DFT results

A Pd atom occupying an Al lattice site in α-Al2O3 (charge -1, spin 1, about C3 symmetry, nucleus: Al with 6 O at 1.79 to 2.01 Å, 3.22 Å from the atom with the most spin, mean of 3 alike) was studied in DD-PBE0 on HSE06 geometries (remark: the isotropic part lacks core polarization), where its isotropic ²⁷Al hyperfine coupling a equals -1.65 MHz and its axial ²⁷Al hyperfine coupling b (A∥ = a + 2b) equals 0.46 MHz.
Within HSE06 hybrid DFT, substitutional vanadium in cubic diamond (C) (charge 0, spin 1/2, about D2d symmetry, nucleus: C with 3 C at 1.50 to 1.51 Å and 1 V at 1.81 Å, 1.81 Å from the atom with the most spin, mean of 4 alike) is found to have a principal ¹³C hyperfine value (smallest in size) of -16.3 MHz, a principal ¹³C hyperfine value (middle in size) of -16.4 MHz, a principal ¹³C hyperfine value (largest in size) of -18.2 MHz and a core-polarization part of the isotropic ¹³C hyperfine coupling of 4.47 MHz.